Computed values

Ta at the symmetric Σ17 [001] tilt grain boundary with (530) boundary plane in bcc Mo, one solute atom per 0.87 nm²
functional: r²SCAN
remark: not checked against measurements
free-surface segregation energy from a substitutional site in bulk Mo (negative if bound) (solute left where the cleavage finds it): 0.08 eV